Computed values

With r2SCAN+rVV10 with HSE06 band edges, we obtain for HfZrO₄ (001) (P-1) [baddeleyite (001)] contacted by Ta (100) (Im-3m) (remark: this method failed a lab check: a barrier's change between two metals on one substrate) an electron barrier of 1.17 eV and a hole barrier of 4.20 eV.
Calculations on Xe (111) (Fm-3m) contacted by Al (111) (Fm-3m) with r2SCAN+rVV10 with HSE06 band edges (remark: this method failed a lab check: a barrier's change between two metals on one substrate) yield an electron barrier of 2.95 eV and a hole barrier of 4.02 eV.
Calculations on Ga₂O₃ (01-12) (R-3c) contacted by HfSi₂ (010) (Cmcm) with r2SCAN+rVV10 with HSE06 band edges (remark: this method failed a lab check: a barrier's change between two metals on one substrate) yield an electron barrier of 0.944 eV and a hole barrier of 3.69 eV.
Calculations on Ho on Ga2AsP(001) with r2SCAN with HSE06 band edges (remark: this method failed a lab check: a barrier's change between two contacts on one III–V crystal; this method failed a lab check: a barrier's change between two nitrides or other such compounds on Si or Ge; 4f levels left out) yield an electron barrier of 0.437 eV and a hole barrier of 1.37 eV.
Calculations on Cd on AlAs(110) with r2SCAN with HSE06 band edges (remark: this method failed a lab check: a barrier's change between two contacts on one III–V crystal; this method failed a lab check: a barrier's change between two nitrides or other such compounds on Si or Ge) yield an electron barrier of 1.15 eV and a hole barrier of 0.843 eV.
Calculations on RuGa₂ (001) (Fddd) contacted by Mg (0001) (P6₃/mmc) with r2SCAN+rVV10 with HSE06 band edges (remark: this method failed a lab check: a barrier's change between two metals on one substrate) yield an electron barrier of 0.691 eV and a hole barrier of -0.102 eV.
With r2SCAN with HSE06 band edges, we obtain for BP (001) covered by Pt₂Ge (remark: this method failed a lab check: a barrier's change between two contacts on one III–V crystal; this method failed a lab check: a barrier's change between two nitrides or other such compounds on Si or Ge) an electron barrier of 1.32 eV and a hole barrier of 0.630 eV.
With r2SCAN+rVV10 with HSE06 band edges, we obtain for ZnSb₂O₆ (100) (P4₂/mnm) contacted by Ti₃AlN (100) (Pm-3m) (remark: this method failed a lab check: a barrier's change between two metals on one substrate) an electron barrier of -0.653 eV and a hole barrier of 3.47 eV.
Calculations on the NaTaO₃ (120) (orthorhombic perovskite structure)–Cu (001) interface with r2SCAN+rVV10 with HSE06 band edges yield an electron barrier of 0.305 eV.
With r2SCAN+rVV10 with HSE06 band edges, we obtain for Cmcm ZrSi2(001) on C2/c SrGa4O7(100), fit 2 (remark: this method failed a lab check: a barrier's change between two metals on one substrate) an electron barrier of 0.974 eV and a hole barrier of 3.40 eV.
With r2SCAN+rVV10 with HSE06 band edges, we obtain for Ba₃SiO₅ (112) (I4/mcm) contacted by Ag (111) (Fm-3m) (remark: this method failed a lab check: a barrier's change between two metals on one substrate) an electron barrier of 4.27 eV and a hole barrier of 0.670 eV.
Calculations on CdZnTe₂ (100) (P-4m2) [zincblende (110)] contacted by Pd₁₃Te₃ (110) (Fd-3m) with r2SCAN+rVV10 with HSE06 band edges (remark: this method failed a lab check: a barrier's change between two metals on one substrate) yield an electron barrier of 0.509 eV and a hole barrier of 1.02 eV.
Calculations on CaAl₄O₇ (100) (C2/c) contacted by La₁₀Si₈O₃ (10-10) (P6/mmm) with r2SCAN+rVV10 with HSE06 band edges (remark: this method failed a lab check: a barrier's change between two metals on one substrate) yield an electron barrier of 0.975 eV and a hole barrier of 4.90 eV.
Calculations on HfSe₂ (0001) (P-3m1) contacted by V (110) (Im-3m) with r2SCAN+rVV10 with HSE06 band edges (remark: this method failed a lab check: a barrier's change between two metals on one substrate) yield an electron barrier of 0.150 eV and a hole barrier of 0.849 eV.
Calculations on the Al₂O₃ (100) (β-gallia structure)–Bi (0001) interface with r2SCAN+rVV10 with HSE06 band edges yield an electron barrier of 2.50 eV.
With r2SCAN+rVV10 with HSE06 band edges, we obtain for the LaAlO₃ (11−20) (rhombohedral perovskite structure)–Pt (001) interface an electron barrier of 2.27 eV.
With r2SCAN+rVV10 with HSE06 band edges, we obtain for Zn₂PN₃ (100) (Cmc2₁) contacted by Mo₂GaC (0001) (P6₃/mmc) (remark: this method failed a lab check: a barrier's change between two metals on one substrate) an electron barrier of 1.99 eV and a hole barrier of 2.22 eV.
Calculations on Im-3m Mo(110) on R-3 MgPdF6(01-12) with r2SCAN+rVV10 with HSE06 band edges (remark: this method failed a lab check: a barrier's change between two metals on one substrate) yield an electron barrier of 1.12 eV and a hole barrier of 3.12 eV.
Calculations on SrZrO₃ (001) (Pnma) contacted by Hf₃AlN (001) (Cmcm) with r2SCAN+rVV10 with HSE06 band edges (remark: this method failed a lab check: a barrier's change between two metals on one substrate) yield an electron barrier of 0.760 eV and a hole barrier of 4.54 eV.
Calculations on InAs (001) covered by TiSi₂ with r2SCAN with HSE06 band edges (remark: this method failed a lab check: a barrier's change between two contacts on one III–V crystal; this method failed a lab check: a barrier's change between two nitrides or other such compounds on Si or Ge) yield an electron barrier of -0.467 eV and a hole barrier of 0.717 eV.
Calculations on Be on BP(001) with r2SCAN with HSE06 band edges (remark: this method failed a lab check: a barrier's change between two contacts on one III–V crystal; this method failed a lab check: a barrier's change between two nitrides or other such compounds on Si or Ge) yield an electron barrier of 0.912 eV and a hole barrier of 1.04 eV.
With r2SCAN with hybrid band edges, we obtain for amorphous Ta0.6Hf0.4O2.3 on GaN (remark: a learned potential made the glass; this method failed a lab check: barrier for electrons) an electron barrier of 1.56 eV.
Calculations on monolayer MoSSe (Se side down) on a Ta (111) electrode with r2SCAN+rVV10 with HSE06 band edges (remark: the sheet didn't stay whole; this method failed a lab check: a barrier's change between two contacts, against spectra) yield an electron barrier of 0.853 eV and a hole barrier of 1.09 eV.
Calculations on Ca₂Si (001) (Pnma) contacted by Ti₃SiC₂ (0001) (P6₃/mmc) with r2SCAN+rVV10 with HSE06 band edges (remark: this method failed a lab check: a barrier's change between two metals on one substrate) yield an electron barrier of 0.392 eV and a hole barrier of 0.284 eV.
With r2SCAN+rVV10 with HSE06 band edges, we obtain for Ga₂AsP (100) (P-4m2) [zincblende (110)] contacted by Co₂AlSi₂ (01-11) (P-3m1) (remark: this method failed a lab check: a barrier's change between two metals on one substrate) an electron barrier of 1.35 eV and a hole barrier of 0.414 eV.
Calculations on the 4H-SiC/amorphous TaN₀.₂₄O₂.₁₄ interface with r2SCAN with hybrid band edges (remark: a learned potential made the glass; this method failed a lab check: barrier for electrons) yield an electron barrier of 0.179 eV.
Calculations on monolayer PtTe2 on Pd(111) with r2SCAN+rVV10 with HSE06 band edges (remark: this method failed a lab check: a barrier's change between two contacts, against spectra) yield an electron barrier of 0.998 eV and a hole barrier of -0.347 eV.
With r2SCAN+rVV10 with HSE06 band edges, we obtain for NdScO₃ (100) (Pnma) contacted by NbN (100) (Fm-3m) (remark: this method failed a lab check: a barrier's change between two metals on one substrate; 4f levels left out) an electron barrier of 1.97 eV and a hole barrier of 4.15 eV.
With r2SCAN+rVV10 with HSE06 band edges, we obtain for GdInO₃ (10-10) (P6₃cm) contacted by WN (10-12) (P-6m2) (remark: this method failed a lab check: a barrier's change between two metals on one substrate; 4f levels left out) an electron barrier of 0.121 eV and a hole barrier of 3.42 eV.
With r2SCAN+rVV10 with HSE06 band edges, we obtain for CaZn₂As₂ (0001) (P-3m1) contacted by NdPt₂ (111) (Fd-3m) (remark: this method failed a lab check: a barrier's change between two metals on one substrate; 4f levels left out) an electron barrier of 0.843 eV and a hole barrier of 0.370 eV.
Calculations on AlGaAs₂ (001) (P-4m2) [zincblende (100)] contacted by TiSi₂ (010) (Cmcm) with r2SCAN+rVV10 with HSE06 band edges (remark: this method failed a lab check: a barrier's change between two metals on one substrate) yield an electron barrier of 0.930 eV and a hole barrier of 0.819 eV.
Calculations on GeSe (001) (Pnma) contacted by TiIr₃ (110) (Pm-3m) with r2SCAN+rVV10 with HSE06 band edges (remark: this method failed a lab check: a barrier's change between two metals on one substrate) yield an electron barrier of 0.846 eV and a hole barrier of 0.486 eV.